First-principles data

Formula & Space group & Method & Result \\
\hline
ordered In$_{0.6}$Al$_{0.4}$P & C2/m & r²SCAN & unit-cell parameter a 12.52 angstrom; b 3.753 angstrom; cell parameter along the c axis 9.262 angstrom; mass per unit volume 4.865 g cm⁻³; average nearest-neighbor distance 2.594 angstrom; lattice angle β of the conventional cell 119.8 ° \\
Rh$_{4}$Sc$_{5}$Zr & P4/mmm & PET-OMat-S (machine-learned potential) & elastic tensor component C$_{44}$ 50.79 GPa; Poisson's ratio (Hill) 0.288; polycrystalline P-wave velocity 5.244 km s⁻¹; S-wave velocity of the polycrystalline material 2.861 km s⁻¹; θ$_{D}$ from the mean sound velocity 361.1 K \\